Calculated properties

compound; space group; theory; heat of formation [eV/atom]
Ba3Gd2P4S16; Pbcn; r²SCAN+D4; -1.39